Simulation summary

We ran r²SCAN+rVV10 on a single Al adatom on monolayer MoTe₂ and found that its nearest-neighbour distance to Te at the saddle point for the most facile hop is 2.89 Å, its zTS − z_top(clean) for the lowest-barrier hop is 2.17 Å, its Bader charge at the saddle point for the most favorable hop is 0.67 e and its magnitude of the adatom's Hirshfeld spin moment at the transition state of the lowest-barrier hop is 0.06 μB.